{"formula": "CaSnP2Se6", "sg": "R3", "xc": "DFT (r2SCAN)", "volume per atom [A^3/atom]": 28.5}
{"formula": "CsRb2LuF6", "sg": "No. 225", "xc": "DFT (r2SCAN)", "volume per atom [A^3/atom]": 23.4}
{"formula": "SnCl3F", "sg": "No. 176", "xc": "rev-vdW-DF2", "volume per atom [A^3/atom]": 27.9}
{"formula": "BaCaRh2H6", "sg": "Fm-3m", "xc": "DFT (PBEsol)", "volume per atom [A^3/atom]": 10.6}